Computed values

At the DFT (LDA) level, AuO₂ [Fm3̄m, No. 225] shows a density of states within about 0.2 eV of the Fermi level of 0.805 states/eV per atom, a mean Fermi velocity of 3.316 10⁵ m/s and an energy relative to the Cmcm structure of 138.6 meV/atom.
At the DFT-r2SCAN level, Be₂GeLiSi [P4/nmm, No. 129] (ε_biax = -0.5% in the (001) plane) (remark: doubtful) shows a density of states within about 0.2 eV of the Fermi level of 0.202 states/eV per atom.
According to WC, LaPt₅ [P6/mmm, No. 191] ([11̄00], [112̄0] shear strain component = +5.4%) (remark: doubtful) has a density of states within about 0.2 eV of the Fermi level of 0.719 states/eV per atom.
According to WC, LiPt₂ [Fd3̄m, No. 227] has a density of states within about 0.2 eV of the Fermi level of 0.385 states/eV per atom.
According to DFT-PBE, CoFeNi [P3m1, No. 156] ([0001], [11̄00] shear strain component = +3.6%) has a density of states within about 0.2 eV of the Fermi level of 1.216 states/eV per atom, a mean Fermi velocity of 2.449 10⁵ m/s, a spin polarisation near the Fermi level of -72.55 %, a largest spin moment on one atom of 2.503 μB, an energy relative to the unstrained cell of 0.957 meV/atom and a shear stress of 0.676 GPa.
According to DFT-PBE, NiSi₄Ti [P4/mmm, No. 123] (constrained to the CoNiSi₄ lattice) has a density of states within about 0.2 eV of the Fermi level of 0.378 states/eV per atom.
At the DFT-r2SCAN level, GeSe₃Sr [R32, No. 155] (remark: doubtful) shows a density of states within about 0.2 eV of the Fermi level of 0.131 states/eV per atom.
According to DFT-PBEsol, Ba4Bi2PN [Amm2] (remark: doubtful) has a density of states within about 0.2 eV of the Fermi level of 0.427 states/eV per atom.
According to RPBE, Pt [Fm-3m] has a density of states within about 0.2 eV of the Fermi level of 1.937 states/eV per atom, a mean Fermi velocity of 3.944 10⁵ m/s, a shear modulus (Hill average) of 49.87 GPa, a Young's modulus (Hill average) of 139.6 GPa, an elastic constant C11 of 285.2 GPa and an elastic constant C12 of 203.9 GPa. Experimentally, it has a shear modulus of 61.2 GPa (fcc), a Young's modulus of 170 GPa (fcc), a C11 of 346.7 GPa (fcc, 298 K) and a C12 of 254 GPa (fcc).
According to DFT-PBE, AsCrFeO₆Sr [R3, No. 146] has a density of states within about 0.2 eV of the Fermi level of 0.329 states/eV per atom, a spin polarisation near the Fermi level of -99.99 % and a largest spin moment on one atom of 3.666 μB.
At the DFT-r2SCAN level, PtPdSi2 [Pmn21] shows a density of states within about 0.2 eV of the Fermi level of 0.252 states/eV per atom.
According to DFT-PBE, Li2RhIn [F-43m] has a density of states within about 0.2 eV of the Fermi level of 0.372 states/eV per atom and a mean Fermi velocity of 7.327 10⁵ m/s.